Computed values

compound	symmetry	functional	result	observed
CdCa4O5	I4/m	r²SCAN	density ρ 4.31 g/cm³; E_hull (compound itself excluded from the hull) 0 meV/atom; cohesion energy 5.20 eV per atom	-
MgHgSe2	R-3m	r²SCAN+rVV10	density ρ 5.76 g/cm³; cohesion energy 2.75 eV per atom	-
ZrTh3Li8Te12	P2	r²SCAN	density ρ 5.65 g/cm³; E_hull (compound itself excluded from the hull) 9 meV/atom; cohesion energy 3.90 eV per atom	-
chalcopyrite BeGeP2	-	r²SCAN+rVV10	density ρ 3.43 g/cm³; E_hull (compound itself excluded from the hull) -40 meV/atom; cohesion energy 4.11 eV per atom	-
Pt9Y2La	R-3m	r²SCAN	density ρ 15.40 g/cm³; E_hull (compound itself excluded from the hull) 13 meV/atom; cohesion energy 6.31 eV per atom; total density of states (TDOS) at EF 0.76 per eV per atom	-
Ta2Sc7RbB16O2	R-3m	r²SCAN+rVV10	density ρ 5.55 g/cm³; E_hull (compound itself excluded from the hull) 75 meV/atom; cohesion energy 6.67 eV per atom; total density of states (TDOS) at EF 0.26 per eV per atom	-
vanadium dioxyfluoride	P3121	r²SCAN+U	density ρ 3.65 g/cm³; E_hull (compound itself excluded from the hull) 13 meV/atom	-
Ra2BaLaPd4	Pm	r²SCAN	density ρ 7.89 g/cm³; E_hull (compound itself excluded from the hull) 64 meV/atom; cohesion energy 3.72 eV per atom; total density of states (TDOS) at EF 0.47 per eV per atom	-
kesterite SnBeCu2S4	-	r²SCAN	density ρ 4.33 g/cm³; E_hull (compound itself excluded from the hull) 16 meV/atom; cohesion energy 3.94 eV per atom	-
ReSrO4	I41/a	r²SCAN	density ρ 6.31 g/cm³; E_hull (compound itself excluded from the hull) 5 meV/atom; cohesion energy 5.82 eV per atom	-
carbon dioxide	Pa-3	r²SCAN	density ρ 1.68 g/cm³; E_hull (compound itself excluded from the hull) -208 meV/atom; cohesion energy 5.80 eV per atom	density = 1.568 g/cm³ (solid, solid)
InCd2AgS4	Cm	r²SCAN+rVV10	density ρ 4.85 g/cm³; E_hull (compound itself excluded from the hull) 27 meV/atom; cohesion energy 3.24 eV per atom	-